Computed values

Within r2SCAN+rVV10, CoSn3Sb3 in P1 is found to have a magnetic moment per atom of 0.00 μB/atom.

monoclinic Fe<sub>3</sub>BiO<sub>6</sub> in Pc, no. 7 was studied in r2SCAN+U, where its magnetic moment per atom equals 0.00 μB/atom.

Within r²SCAN, hexagonal SrCO<sub>3</sub> in P6<sub>3</sub>/mmc, no. 194 is found to have a magnetic moment per atom of 0.00 μB/atom.

monoclinic VInTe<sub>3</sub> in P2<sub>1</sub>/m, no. 11 was studied in r2SCAN+rVV10 (remark: the magnetic order is undecided), where its magnetic moment per atom equals 0.46 μB/atom.

Within r2SCAN+rVV10, triclinic GaZnSi<sub>2</sub>P<sub>4</sub> in P1, no. 1 is found to have a magnetic moment per atom of 0.00 μB/atom.

Within r2SCAN+rVV10, orthorhombic Sn<sub>2</sub>SiO<sub>6</sub> in Pnma, no. 62 is found to have a magnetic moment per atom of 0.00 μB/atom.

orthorhombic Ti<sub>2</sub>LaSrO<sub>5</sub>F in Pmc2<sub>1</sub>, no. 26 was studied in r²SCAN, where its magnetic moment per atom equals 0.00 μB/atom.

Within r²SCAN, VCr3Ru4Pt3Be3 in Pmm2 (remark: the magnetic order is undecided) is found to have a magnetic moment per atom of 0.16 μB/atom.